First-principles data

r2SCAN+rVV10 run on clean Cu(111) surface, band of the skeletal bend at CH bonded to two C (mixed with the skeletal bend at CH bonded to two C and Cu; skeletal bend at C bonded to two C and N; the highest in wavenumber of 5 such; one mode per cell) at the reacting site after the step aniline → NHPh* + H* (aniline dissociates at a bond to H), 0.9 nm² cell (remark: not checked against measurements; the product may have lower forms) finished: infrared intensity (per cell, field normal to the surface) = 0.1 km/mol
rev-vdW-DF2//r2SCAN+rVV10 run on GaF₃(011̄2) (5-fold-coordinated site), reaction Ga* + F* + SiBr4(g) → GaBr* + SiFBr3(g) at a top Ga atom (originally bonded to 5 F), 2.01 nm² cell (remark: not checked against measurements; a state may be metastable) finished: reaction energy of the ligand's uptake = -0.74 eV
GGA-PBEsol run on low-cristobalite SiO₂(101) (single-silanol coverage: 4.9 nm⁻²), band of the antisymmetric Si-O stretch of O bonded to Mg and two Si (mixed with the bend of OH bonded to Si; 2 modes per cell) at the reacting site before the step Mg-O-H* + Hf(NMe2)4 → Mg-O-Hf(NMe2)3* + HNMe2 (earlier: MgCp2 binds at O-H and loses Cp as CpH, then H2O replaces the grafted group's Cp with OH, releasing CpH), 1.6 nm² cell (remark: such values missed their lab check in r2SCAN+rVV10; other bonds also changed, which the equation doesn't show) finished: harmonic wavenumber (intensity-weighted mean) = 967 cm-1
r²SCAN run on amorphous CaMgSi₂O₆ with one added In atom, charge +2, Fermi level at mid-gap, mean over cells' lowest sites (remark: not checked against measurements; a learned potential made the glass) finished: solution energy (against bulk In) = 1.46 eV, solution energy (against a free In atom) = -0.94 eV
DD-PBE0 on HSE06 geometries run on AlN, vacancy–magnesium defect pair (V_{N}–Mg_{Al}), charge +1, spin 1/2, about Cs symmetry, nucleus: Al with 3 N at 1.82 to 1.83 Å, 3.6 Å from the atom with the most spin (remark: the isotropic part lacks core polarization) finished: isotropic ²⁷Al hyperfine coupling a = -7.59 MHz, axial ²⁷Al hyperfine coupling b (A∥ = a + 2b) = 4.14 MHz
RPBE at r2SCAN's lattice run on hexagonal La₂O₃, oxygen–hydrogen defect pair (Oᵢ–Hᵢ), charge +1, at a 6-fold site of O, C1 symmetry, local vibrational mode: the highest of 4, mainly a stretch of O-H finished: harmonic wavenumber = 3412 cm-1
r2SCAN-D4/SMD//B3LYP-D4 with no outer waters run on aqueous conversion of [Hg(SO4)(OH)(H2O)2]⁻ (distorted seesaw, singlet, ligand bound by 1 sulfuryl O) to [Hg(SO4)(OH)(H2O)]⁻ (T-shaped, singlet, ligand bound by 1 sulfuryl O), balanced by liquid water; ligand, in any protonation state: sulfate (remark: not checked against measurements) finished: standard Gibbs energy change at 25 °C = -1.3 kJ/mol
r2SCAN+rVV10 run on bare monoclinic ZrO2(-111), reaction Sn(NMe2)4 → Sn(NMe2)3* + NMe2* (dissociative adsorption), 1.33 nm² cell (remark: so low a frequency is only rough) finished: lower bound on the transition state's imaginary frequency = 30 cm-1